First-principles data

formula & space group & system & theory & remark & result \\
\hline
monoclinic Zn$_6$Ba$_3$Si$_4$TeO$_{20}$ & C2/m & hole carriers & r2SCAN + spin-orbit coupling & - & maximum PF/τ at 900 K 9.5 ×10¹⁰ W/(m K² s) \\
tetragonal VCu$_2$AgSe$_4$ & P$\bar{4}$2m & electrons as charge carriers & HSE06 + spin-orbit coupling & - & maximum PF/τ at 300 K 13 ×10¹⁰ W/(m K² s); maximum PF/τ at 600 K 27 ×10¹⁰ W/(m K² s); maximum PF/τ at 900 K 34 ×10¹⁰ W/(m K² s) \\
tetradymite-type Sb$_2$Te$_2$Se & R$\bar{3}$m & electrons as charge carriers & r2SCAN + spin-orbit coupling & The undoped crystal's own electrons and holes change the coefficient by 10 μV/K or more up to 10¹⁸ per cm³ at 300 K, up to 10¹⁹ at 600 K and up to 10¹⁹ at 900 K, and the second set's often at heavier doping and lower temperature too. Those values, of which some even have their sign reversed, hang on the gap, and on giving electrons and holes the same relaxation time. r2SCAN usually makes a gap too narrow. HSE06 gives these bands a gap of 0.03 eV & maximum PF/τ at 300 K 13 ×10¹⁰ W/(m K² s) \\
beta-HfB$_2$O$_5$ & - & hole carriers & r2SCAN + spin-orbit coupling & - & maximum PF/τ at 300 K 15 ×10¹⁰ W/(m K² s); maximum PF/τ at 600 K 19 ×10¹⁰ W/(m K² s); maximum PF/τ at 900 K 19 ×10¹⁰ W/(m K² s) \\